First-principles data

r2SCAN on HSE06 geometries run on β-gallium(III) oxide, aluminum atom occupying a gallium lattice site neighboring a native oxygen interstitial, charge -1, spin 1/2, on the Ga site with 6 O at a mean 2.00 Å, about C1 symmetry, nucleus: Ga with 6 O at 1.93 to 2.15 Å, 2.54 Å from the atom with the most spin (remark: this charge is never the stable one; the isotropic part lacks core polarization; in a test radical the isotropic part was over 25% off the all-electron value) finished: isotropic hyperfine parameter a(⁶⁹Ga) = -28.7 MHz, b(⁶⁹Ga) (axial hf term, A∥ = a + 2b) = -0.81 MHz
r2SCAN on HSE06 geometries run on wurtzite GaN (P63mc), vacancy of Ga next to a vacancy of N, charge +3, spin 3/2, about Cs symmetry, nucleus: Ga with 4 N at 1.93 to 1.95 Å, 1.94 Å from the atom with the most spin, mean of 2 alike (remark: a state with opposed spins is lower; the ground state is unsure; the isotropic part lacks core polarization; in a test radical the isotropic part was over 25% off the all-electron value) finished: isotropic hyperfine parameter a(⁶⁹Ga) = -34.8 MHz, b(⁶⁹Ga) (axial hf term, A∥ = a + 2b) = -0.29 MHz
HSE run on monoclinic InGaZnO4 (IGZO) (#10), nitrogen interstitial, Ga and Zn ordered in rows, charge +1, spin 1, about Cs symmetry, nucleus: Ga with 5 O at 1.87 to 2.11 Å, 2.59 Å from the atom with the most spin (remark: this charge is never the stable one; the isotropic part lacks core polarization) finished: isotropic hyperfine parameter a(⁶⁹Ga) = 16.7 MHz, b(⁶⁹Ga) (axial hf term, A∥ = a + 2b) = 2.13 MHz
r2SCAN on HSE06 geometries run on GaAs (gallium arsenide), gallium vacancy, charge -2, spin 1/2, about C3v symmetry, nucleus: Ga with 4 As at 2.44 to 2.49 Å, 5.97 Å from the atom with the most spin, mean of 3 alike (remark: sensitive to the k-mesh; the isotropic part lacks core polarization; in a test radical the isotropic part was over 25% off the all-electron value) finished: isotropic hyperfine parameter a(⁶⁹Ga) = 33.0 MHz, b(⁶⁹Ga) (axial hf term, A∥ = a + 2b) = 5.05 MHz